Q: What does r²SCAN give for Ga₄In₂PSb₅ (Cm)?
A: The volume per atom is 29.2 Å³/atom.

Q: What does PET-MAD-S 1.6 (machine-learned potential) give for ScRhAu2 (P4/mmm)?
A: The volume per atom is 16.7 Å³/atom.

Task: estimate the DFT-LDA result for CaLaRu₂Sn₂ (P4mm) (+4.5% biaxial strain in the (001) plane).
Answer: volume per atom 24.7 Å³/atom

Task: estimate the r2SCAN+D3(BJ)-ATM result for L12 CuPd₃.
Answer: volume per atom 14.0 Å³/atom

Task: estimate the HSE result for Au₄Ca₃Sb₄Sr (Fmm2).
Answer: volume per atom 27.1 Å³/atom

Task: estimate the r²SCAN result for Mn₅SSe₃Te (R3m) (remark: not the ground state).
Answer: volume per atom 26.4 Å³/atom

Task: estimate the optPBE-vdW result for Cd₅Se₈Sn₃ (R3̄m).
Answer: volume per atom 25.6 Å³/atom

Task: estimate the PET-MAD-S 1.6 (machine-learned potential) result for Al₂Ca₂Ga₄MgZn (C222).
Answer: volume per atom 20.0 Å³/atom